Crystal, Space group, Theory, Result
Ti2TaIn, P4/mmm, WC, electronic DOS in a window of about ±0.2 eV centered on the Fermi energy 0.973 states/eV per atom; mean carrier speed at the Fermi energy 3.312 10⁵ m/s
MgTiIrZn, F4̄3m, PBEsol, electronic DOS in a window of about ±0.2 eV centered on the Fermi energy 0.767 states/eV per atom; mean carrier speed at the Fermi energy 3.154 10⁵ m/s; modulus of rigidity (Hill average) 50.67 GPa; E_Hill 136.4 GPa; elastic constant C11 179.8 GPa; elastic constant C12 130.8 GPa